Q: What does r2SCAN+rVV10 give for orthorhombic PbS (space group Pnma)?
A: The electrons per atom (filled shells, Pb 6s) is 1.9, the band centre from the valence band top (filled shells, Pb 6s) is -6.95 eV, the electrons per atom (filled shells, Pb 6p) is 1.6, the electrons per atom (filled shells, S 3p) is 4.7 and the band centre from the valence band top (filled shells, S 3p) is -2.16 eV.

Q: What does r2SCAN+rVV10 give for monoclinic Y$_6$Bi$_5$Sb (space group C2/m)?
A: The electrons per atom (filled shells, Y 4d) is 1.9, the electrons per atom (filled shells, Bi 6s) is 1.6, the band centre from the Fermi level (filled shells, Bi 6s) is -10.83 eV, the electrons per atom (filled shells, Bi 6p) is 3.9, the band centre from the Fermi level (filled shells, Bi 6p) is -2.29 eV and the electrons per atom (filled shells, Sb 5s) is 1.5.

Q: What does r2SCAN+U+rVV10 give for tetragonal NaFeI$_4$ (space group I-4)?
A: The electrons per atom (filled shells, Fe 3d) is 6.1, the band centre from the valence band top (filled shells, Fe 3d) is -5.33 eV, the electrons per atom (filled shells, I 5p) is 5.5 and the band centre from the valence band top (filled shells, I 5p) is -1.21 eV.

Task: estimate the DFT (r2SCAN) result for trigonal BaPdSeO$_6$ (space group P312).
Answer: electrons per atom (filled shells, Ba 5p) 5.9, band centre from the valence band top (filled shells, Ba 5p) -10.57 eV, electrons per atom (filled shells, Pd 4d) 7.9, band centre from the valence band top (filled shells, Pd 4d) -3.56 eV, electrons per atom (filled shells, Se 4p) 1.4 and band centre from the valence band top (filled shells, Se 4p) -6.47 eV

Task: estimate the r2SCAN+U result for monoclinic KNa$_2$Ni$_2$O$_4$ (space group P2$_1$/c).
Answer: electrons per atom (filled shells, K 3p) 5.9, band centre from the valence band top (filled shells, K 3p) -13.38 eV, electrons per atom (filled shells, Ni 3d) 8.3, band centre from the valence band top (filled shells, Ni 3d) -2.59 eV, electrons per atom (filled shells, O 2p) 5.1 and band centre from the valence band top (filled shells, O 2p) -3.02 eV

Task: estimate the DFT (r2SCAN) result for orthorhombic La$_2$Ge$_3$ (space group Immm).
Answer: electrons per atom (filled shells, La 5d) 2.1, band centre from the Fermi level (filled shells, La 5d) -2.17 eV, electrons per atom (filled shells, La 4f) 0.2, band centre from the Fermi level (filled shells, La 4f) -1.49 eV, electrons per atom (filled shells, Ge 4s) 1.4 and band centre from the Fermi level (filled shells, Ge 4s) -8.01 eV

Q: What does DFT (r2SCAN) give for tetragonal TaPd$_{15}$Sn$_4$ (space group P4/mmm)?
A: The electrons per atom (filled shells, Ta 5d) is 3.6, the band centre from the Fermi level (filled shells, Ta 5d) is -3.85 eV, the electrons per atom (filled shells, Pd 4d) is 9.3, the band centre from the Fermi level (filled shells, Pd 4d) is -3.28 eV, the electrons per atom (filled shells, Sn 5s) is 1.4 and the band centre from the Fermi level (filled shells, Sn 5s) is -7.94 eV.

Task: estimate the r2SCAN+rVV10 result for triclinic C$_4$H$_{20}$N$_{18}$O$_2$ (space group P-1).
Answer: electrons per atom (filled shells, N 2p) 3.6 and band centre from the valence band top (filled shells, N 2p) -4.43 eV

Q: What does r2SCAN+rVV10 give for triclinic C$_4$H$_6$CdO$_6$ (space group P-1)?
A: The electrons per atom (filled shells, O 2p) is 4.9 and the band centre from the valence band top (filled shells, O 2p) is -2.98 eV.

Task: estimate the DFT (r2SCAN) result for rhombohedral LaPd$_4$CuSn$_2$ (space group R-3m).
Answer: electrons per atom (filled shells, Cu 3d) 9.8, band centre from the Fermi level (filled shells, Cu 3d) -2.44 eV, electrons per atom (filled shells, Sn 5s) 1.4, band centre from the Fermi level (filled shells, Sn 5s) -8.07 eV, electrons per atom (filled shells, Sn 5p) 2.8 and band centre from the Fermi level (filled shells, Sn 5p) -3.45 eV

Task: estimate the r2SCAN+rVV10 result for WOTe7Cl5 (space group Pcca).
Answer: electrons per atom (filled shells, Te 5p) 3.7, band centre from the valence band top (filled shells, Te 5p) -3.04 eV, electrons per atom (filled shells, Cl 3p) 5.4 and band centre from the valence band top (filled shells, Cl 3p) -3.28 eV

Q: What does r2SCAN+rVV10 give for Ca6Bi3O (space group Cmc21)?
A: The electrons per atom (filled shells, Bi 6s) is 1.8, the band centre from the Fermi level (filled shells, Bi 6s) is -11.28 eV, the electrons per atom (filled shells, Bi 6p) is 4.9, the band centre from the Fermi level (filled shells, Bi 6p) is -2.69 eV, the electrons per atom (filled shells, O 2p) is 5.4 and the band centre from the Fermi level (filled shells, O 2p) is -5.11 eV.

Q: What does r2SCAN+rVV10 give for CsLiTlSb (space group R3m)?
A: The electrons per atom (filled shells, Cs 5p) is 5.9, the band centre from the valence band top (filled shells, Cs 5p) is -9.98 eV, the electrons per atom (filled shells, Tl 6s) is 1.7, the band centre from the valence band top (filled shells, Tl 6s) is -5.85 eV, the electrons per atom (filled shells, Tl 6p) is 1.7 and the electrons per atom (filled shells, Sb 5s) is 1.6.

Q: What does DFT (r2SCAN) give for monoclinic CaMgSi (space group P2$_1$/m)?
A: The electrons per atom (filled shells, Si 3p) is 4.4 and the band centre from the valence band top (filled shells, Si 3p) is -1.96 eV.

Q: What does r2SCAN+rVV10 give for PbSn3S4 (space group Pm)?
A: The electrons per atom (filled shells, Pb 6s) is 1.9, the band centre from the valence band top (filled shells, Pb 6s) is -7.72 eV, the electrons per atom (filled shells, Pb 6p) is 1.6, the electrons per atom (filled shells, Sn 5s) is 1.8, the band centre from the valence band top (filled shells, Sn 5s) is -5.84 eV and the electrons per atom (filled shells, Sn 5p) is 1.8.

Task: estimate the DFT (r2SCAN) result for monoclinic Ca$_4$AgIn (space group P2$_1$/m).
Answer: electrons per atom (filled shells, Ag 4d) 9.9, band centre from the Fermi level (filled shells, Ag 4d) -5.06 eV, electrons per atom (filled shells, In 5s) 1.7, band centre from the Fermi level (filled shells, In 5s) -5.11 eV, electrons per atom (filled shells, In 5p) 3.7 and band centre from the Fermi level (filled shells, In 5p) -1.07 eV

Q: What does DFT (r2SCAN) give for orthorhombic RaCe$_2$EuO$_6$ (space group Pmc2$_1$)?
A: The electrons per atom (filled shells, Ce 5d) is 1.5, the band centre from the Fermi level (filled shells, Ce 5d) is -4.65 eV, the electrons per atom (filled shells, Ce 4f) is 0.9, the band centre from the Fermi level (filled shells, Ce 4f) is -3.12 eV, the electrons per atom (filled shells, Eu 5d) is 0.9 and the band centre from the Fermi level (filled shells, Eu 5d) is -4.19 eV.

Task: estimate the DFT (r2SCAN) result for rhombohedral Sr$_3$YSn$_6$ (space group R-3c).
Answer: electrons per atom (filled shells, Y 4d) 2.0, band centre from the Fermi level (filled shells, Y 4d) -1.89 eV, electrons per atom (filled shells, Sn 5s) 1.5, band centre from the Fermi level (filled shells, Sn 5s) -7.25 eV, electrons per atom (filled shells, Sn 5p) 3.1 and band centre from the Fermi level (filled shells, Sn 5p) -2.02 eV

Q: What does r2SCAN+rVV10 give for C10H10FNO3S (space group P-1)?
A: The electrons per atom (filled shells, N 2p) is 3.6, the band centre from the valence band top (filled shells, N 2p) is -5.68 eV, the electrons per atom (filled shells, S 3p) is 2.7, the band centre from the valence band top (filled shells, S 3p) is -4.46 eV, the electrons per atom (filled shells, F 2p) is 5.3 and the band centre from the valence band top (filled shells, F 2p) is -6.20 eV.

Task: estimate the DFT (r2SCAN) result for ScTi2Co2 (space group I4/mmm).
Answer: electrons per atom (filled shells, Sc 3d) 1.7, band centre from the Fermi level (filled shells, Sc 3d) -1.71 eV, electrons per atom (filled shells, Ti 3d) 3.0, band centre from the Fermi level (filled shells, Ti 3d) -1.64 eV, electrons per atom (filled shells, Co 3d) 7.9 and band centre from the Fermi level (filled shells, Co 3d) -1.94 eV

Task: estimate the DFT (r2SCAN) result for Hf2NiRh5 (space group Pbam).
Answer: electrons per atom (filled shells, Hf 5d) 2.9, band centre from the Fermi level (filled shells, Hf 5d) -2.94 eV, electrons per atom (filled shells, Ni 3d) 8.8, band centre from the Fermi level (filled shells, Ni 3d) -1.70 eV, electrons per atom (filled shells, Rh 4d) 8.2 and band centre from the Fermi level (filled shells, Rh 4d) -2.69 eV

Task: estimate the DFT (r2SCAN) result for orthorhombic TiNi$_6$Al$_6$ (space group Immm).
Answer: electrons per atom (filled shells, Ti 3d) 3.0, band centre from the Fermi level (filled shells, Ti 3d) -1.78 eV, electrons per atom (filled shells, Ni 3d) 8.9, band centre from the Fermi level (filled shells, Ni 3d) -2.35 eV, electrons per atom (filled shells, Al 3p) 2.4 and band centre from the Fermi level (filled shells, Al 3p) -3.98 eV

Task: estimate the DFT (r2SCAN) result for BaNi3Sn2 (space group P63/mmc).
Answer: electrons per atom (filled shells, Sn 5p) 3.3 and band centre from the Fermi level (filled shells, Sn 5p) -2.83 eV

Q: What does DFT (r2SCAN) give for rocksalt LiCl (space group Fm-3m)?
A: The electrons per atom (filled shells, Cl 3p) is 5.8 and the band centre from the valence band top (filled shells, Cl 3p) is -1.26 eV.

Task: estimate the DFT (r2SCAN) result for MgPd2CuGa2 (space group P-3m1).
Answer: electrons per atom (filled shells, Ga 4p) 2.5 and band centre from the Fermi level (filled shells, Ga 4p) -3.69 eV

Task: estimate the r2SCAN+rVV10 result for monoclinic Na$_2$CeThTe$_4$ (space group P2/m).
Answer: electrons per atom (filled shells, Ce 5d) 1.9, electrons per atom (filled shells, Ce 4f) 1.3, band centre from the Fermi level (filled shells, Ce 4f) -0.87 eV, electrons per atom (filled shells, Th 6d) 2.6, electrons per atom (filled shells, Th 5f) 0.5 and band centre from the Fermi level (filled shells, Th 5f) -2.85 eV

Task: estimate the DFT (r2SCAN) result for tetragonal ordered Hf$_{2.5}$Zr$_{0.5}$Fe$_2$ (space group P4/mmm).
Answer: electrons per atom (filled shells, Hf 5d) 3.1, band centre from the Fermi level (filled shells, Hf 5d) -2.12 eV, electrons per atom (filled shells, Zr 4d) 3.2, band centre from the Fermi level (filled shells, Zr 4d) -1.24 eV, electrons per atom (filled shells, Fe 3d) 6.9 and band centre from the Fermi level (filled shells, Fe 3d) -1.55 eV

Q: What does r2SCAN+U give for trigonal Tl$_3$Zn$_2$MnF$_9$ (space group P-3m1)?
A: The electrons per atom (filled shells, Mn 3d) is 5.1, the band centre from the valence band top (filled shells, Mn 3d) is -1.75 eV, the electrons per atom (filled shells, F 2p) is 5.7 and the band centre from the valence band top (filled shells, F 2p) is -3.94 eV.

Task: estimate the r2SCAN+rVV10 result for CuHg2GaSe4 (space group I-4).
Answer: electrons per atom (filled shells, Cu 3d) 9.8, band centre from the Fermi level (filled shells, Cu 3d) -1.74 eV, electrons per atom (filled shells, Hg 5d) 10, band centre from the Fermi level (filled shells, Hg 5d) -7.07 eV, electrons per atom (filled shells, Ga 4s) 1.1 and band centre from the Fermi level (filled shells, Ga 4s) -7.99 eV

Q: What does DFT (r2SCAN) give for monoclinic Tb$_2$CoGe$_2$ (space group C2/m)?
A: The electrons per atom (filled shells, Ge 4p) is 3.0 and the band centre from the Fermi level (filled shells, Ge 4p) is -2.73 eV.

Q: What does DFT (r2SCAN) give for tetragonal Mg$_2$PtAu$_4$ (space group I4/mmm)?
A: The electrons per atom (filled shells, Pt 5d) is 9.3, the band centre from the Fermi level (filled shells, Pt 5d) is -3.41 eV, the electrons per atom (filled shells, Au 5d) is 9.8 and the band centre from the Fermi level (filled shells, Au 5d) is -4.92 eV.

Task: estimate the DFT (r2SCAN) result for tetragonal LaScAl$_2$ (space group P4/mmm).
Answer: electrons per atom (filled shells, La 5d) 2.4, band centre from the Fermi level (filled shells, La 5d) -1.88 eV, electrons per atom (filled shells, La 4f) 0.2, band centre from the Fermi level (filled shells, La 4f) -1.07 eV, electrons per atom (filled shells, Sc 3d) 1.9 and band centre from the Fermi level (filled shells, Sc 3d) -1.79 eV